a-SiO2 surface, OH coverage 4.1 nm⁻², etch step (*O)2SiF2 + HF(g) → (*O)SiF3 + *OH (HF breaking the Si-O back bond, with a neighbouring group of the surface as the proton's relay), starting geometry around one Si atom: Si-F bonds of 1.58 and 1.58 Å, Si-O bonds of 1.59 and 1.61 Å, in a cell of 1.45 nm² / RPBE//r2SCAN+rVV10 (remark: r2SCAN+rVV10 missed its lab check on barriers; one patch of a glass that a learned potential made; one site of one small amorphous model; the surface is metastable, as it has a lower form) / ΔE‡ relative to the adsorbed state 2.36 eV / TS energy relative to separated reactants 2.03 eV